According to hybrid DFT (HSE06), the neutral point defect Hf_{Fe} in FeHfScMg (space group P4mm, #99) (32-atom cell, from the pure elements) (remark: doubtful: it includes the strain energy of another functional's geometry) has a defect formation enthalpy ΔHf of 2.16 eV. According to DFT (r2SCAN), Ti4N (space group Cmmm, #65) has a N(E) within ~0.4 eV of EF of 0.749 states/eV per atom. At the DFT (r2SCAN) level, Ba2SiSe3S2 (space group Cm) shows an electron band mass of 1.30 m_0. As measured, V2O3 (R-3c) has a work function of 4.9 eV (photoemission spectroscopy). At the DFT (r2SCAN) level, the (11-20) surface of corundum-type V2O3 (space group R-3c, #167) (4.8 Å film) shows an E_vac − EF of 4.03 eV.